We ran LDA on CdSn3Se4 (P4mm, tetragonal) and found that its V/N is 25.3 A^3/atom.
When Si2GeO6 (C222, orthorhombic) (at 10 GPa) is calculated with PBE, the V/N is 13.7 A^3/atom.
When MgLaHg2 (Fm-3m, cubic) (+2% uniaxial strain along [110]) is calculated with PBE, the V/N is 26.0 A^3/atom.
When ordered Sc0.5In0.5N (P4/mmm, tetragonal) (-1% uniaxial strain along [110]) is calculated with LDA, the V/N is 11.6 A^3/atom.
When TaNb2WO8 (P-1, triclinic) is calculated with PBEsol, the V/N is 11.5 A^3/atom.
When La3ScO6 (P3m1, trigonal) is calculated with PBE, the V/N is 15.3 A^3/atom.
We ran SevenNet-l3i5 (machine-learned potential) on PtCo2NiSi8 (R3m, rhombohedral) and found that its V/N is 13.6 A^3/atom.
When Nb3WO8 (Cmmm) (at 6 GPa) is calculated with PET-MAD-S 1.6 (machine-learned potential), the V/N is 11.3 A^3/atom.